Calculated properties

Compound & Case & Method & Remark & Energy of the transition state relative to the gas-phase reactant [eV] & Energy of the transition state less that on the clean surface, both relative to the gas [eV] \\
\hline
dissociation of adsorbed Rh(hfac)(CO)$_2$ into adsorbed Rh(CF$_3$C(O)CC(CF$_3$)O)(CO)$_2$ and adsorbed H on Rh(111) carrying 23.5 preadsorbed B atoms per nm² & 1.57 nm² cell, hfac: hexafluoroacetylacetonate & rev-vdW-DF2 & this method missed its lab check on clean surfaces' barriers; the layer has a lower arrangement that the search missed; the barrier may be too high, as the path starts above the reactants' lowest state; the surface itself rearranges; the layer rearranges into a higher form than its reference, and a lower one may exist; the search may have missed a lower arrangement of the layer; only an estimate, as no saddle converged & -1.40 & 0.62 \\
reaction Mo((CH3)3CN)2Cl2* → Mo(CH3C(CH2)(CH3)N)((CH3)3CN)Cl2* + H* on Mo(110) precovered with 5.7 CH3 per nm² & lateral cell area: 1.75 nm² & RPBE//rev-vdW-DF2 & - & 2.62 & 4.08 \\